Calculated properties

Formula & Space group & Functional & Magnetic moment per atom [μB/atom] \\
\hline
L10 MnNi & P4/mmm & LDA+SOC & 0.00 \\
BaCaFeSe6Sr & F-43m & PBEsol & 0.25 \\
MnSe & Cmc21 & B3PW91 & 0.00 \\
C4CrSi2W & P3m1 & HSE06 & 0.30 \\